First-principles data

Calculations on gas-phase decomposition of the HfF(OH)₂⁻ anion to OH⁻ and neutral HfF(OH) with ωB97M-V//ωB97X-D3(BJ) (remark: not checked against measurements) yield a ΔE_diss(0 K) of 4.33 eV.
Calculations on the gas-phase dissociation Mo(MeCp)(CO)(NO)⁺ → Mo(MeCp)(CO) + NO⁺ with ωB97M-V//ωB97X-D3(BJ) (remark: not checked against measurements; far from the other functionals; the double hybrid and the other functionals disagree; a ground state's spin is unsure) yield a ΔE_diss(0 K) of 5.45 eV.
With ωB97M-V//ωB97X-D3(BJ), we obtain for the unimolecular decomposition of the isolated GeH₃(CF₃) cation to GeH₃ + CF₃⁺ (remark: not checked against measurements) a ΔE_diss(0 K) of 1.77 eV.
Calculations on the gas-phase dissociation MoH2Cl4⁺ (in loosely held pieces) → MoH2Cl3 + Cl⁺ with ωB97M-V//ωB97X-D3(BJ) (remark: not checked against measurements) yield a ΔE_diss(0 K) of 7.49 eV.
With ωB97M-V//ωB97X-D3(BJ), we obtain for CHBr⁻ formation by gas-phase elimination of atomic I from CHBrI⁻ (remark: not checked against measurements) a ΔE_diss(0 K) of 2.68 eV.
With ωB97M-V//ωB97X-D3(BJ), we obtain for loss of O⁻ from gaseous SbO₂F⁻ to give SbOF (remark: not checked against measurements) a ΔE_diss(0 K) of 3.95 eV.
With ωB97M-V//ωB97X-D3(BJ), we obtain for the gas-phase dissociation FeCpEt(CO)⁻ (rearranged) → FeEt(CO)⁻ + Cp (remark: not checked against measurements; the double hybrid and the other functionals disagree; spin-contaminated) a ΔE_diss(0 K) of 3.20 eV.
With ωB97M-V//ωB97X-D3(BJ), we obtain for gas-phase decomposition of the Os(OH)₄⁻ anion to OH⁻ and neutral Os(OH)₃ (remark: not checked against measurements) a ΔE_diss(0 K) of 3.88 eV.
Calculations on the gas-phase dissociation Zn(CH2Ph)Cl⁺ → ZnCl⁺ + CH2Ph with ωB97M-V//ωB97X-D3(BJ) (remark: not checked against measurements) yield a ΔE_diss(0 K) of 3.35 eV.
Calculations on the gas-phase dissociation WCl5(NHMe2)⁺ → WCl5⁺ + HNMe2 with ωB97M-V//ωB97X-D3(BJ) (remark: not checked against measurements; far from the other functionals) yield a ΔE_diss(0 K) of 1.95 eV.
With ωB97M-V//ωB97X-D3(BJ), we obtain for the gas-phase dissociation CuCl(py)⁺ → CuCl + pyridine⁺ (py: pyridine) (remark: not checked against measurements; the double hybrid and the other functionals disagree) a ΔE_diss(0 K) of 2.51 eV.
With ωB97M-V//ωB97X-D3(BJ), we obtain for the gas-phase dissociation Li(Me-amd)⁺ → Li⁺ + Me-amd (Me-amd: N,N'-dimethylacetamidinato) (remark: not checked against measurements) a ΔE_diss(0 K) of 2.63 eV.
With ωB97M-V//ωB97X-D3(BJ), we obtain for the gas-phase dissociation Ru(chd)(CO)2⁺ → Ru(chd)(CO) + CO⁺ (chd: 1,3-cyclohexadiene) (remark: not checked against measurements) a ΔE_diss(0 K) of 9.27 eV.
With ωB97M-V//ωB97X-D3(BJ), we obtain for gas-phase elimination of atomic bromine from SiH₂BrI⁺ yielding SiH₂I⁺ (remark: not checked against measurements) a ΔE_diss(0 K) of 1.76 eV.
With ωB97M-V//ωB97X-D3(BJ), we obtain for the gas-phase dissociation Zr(OMe)4⁻ → Zr(OMe)3 + OCH3⁻ (remark: not checked against measurements; the ion is at best metastable) a ΔE_diss(0 K) of 2.81 eV.
With ωB97M-V//ωB97X-D3(BJ), we obtain for the gas-phase dissociation CF3CH=CHF⁺ → CF3CCHF⁺ (rearranged) + H (parent molecule: (E)-1,3,3,3-tetrafluoropropene) (remark: not checked against measurements) a ΔE_diss(0 K) of 1.98 eV.
Calculations on the gas-phase dissociation GeCl2(OiPr)⁺ → GeCl2⁺ + OiPr with ωB97M-V//ωB97X-D3(BJ) (remark: not checked against measurements; the ion is at best metastable) yield a ΔE_diss(0 K) of 4.00 eV.
Calculations on the gas-phase dissociation SiFClBr2⁺ → SiFClBr + Br⁺ with ωB97M-V//ωB97X-D3(BJ) (remark: not checked against measurements) yield a ΔE_diss(0 K) of 5.02 eV.
With ωB97M-V//ωB97X-D3(BJ), we obtain for the gas-phase dissociation Ge(OMe)2⁻ → Ge(OMe)⁻ + OCH3 (remark: not checked against measurements) a ΔE_diss(0 K) of 3.50 eV.
Calculations on O⁺ elimination from MoOI₂⁺ in vacuum to yield MoI₂ with ωB97M-V//ωB97X-D3(BJ) (remark: not checked against measurements) yield a ΔE_diss(0 K) of 11.38 eV.
With ωB97M-V//ωB97X-D3(BJ), we obtain for HfClBr₂⁻ formation by gas-phase elimination of atomic Cl from HfCl₂Br₂⁻ (remark: not checked against measurements) a ΔE_diss(0 K) of 5.13 eV.
With ωB97M-V//ωB97X-D3(BJ), we obtain for the gas-phase dissociation Nb(OEt)4⁻ → Nb(OEt)3⁻ + OEt (remark: not checked against measurements; a structure keeps a stray imaginary mode) a ΔE_diss(0 K) of 4.39 eV.
With ωB97M-V//ωB97X-D3(BJ), we obtain for loss of Br⁻ from gaseous TiCl₂Br⁻ to give TiCl₂ (remark: not checked against measurements) a ΔE_diss(0 K) of 2.68 eV.
With ωB97M-V//ωB97X-D3(BJ), we obtain for the gas-phase dissociation SiH(vinyl)⁻ → Si(vinyl) + H⁻ (remark: not checked against measurements) a ΔE_diss(0 K) of 3.37 eV.